Y<sub>2</sub>Re<sub>2</sub>CSi<sub>2</sub> in C2/m, at 9 GPa | r2SCAN meta-GGA | lattice constant a: 10.71 Å | lattice constant b: 3.925 Å | lattice constant c: 6.787 Å | density: 9.039 g/cm³ | mean distance to the nearest neighbour: 2.254 Å | shortest distance from Si to its first shell of neighbours: 2.420 Å
C16H6F4N2O2 in P21/c | r2SCAN+D3(BJ) | mean electron mass: 4.09 electron masses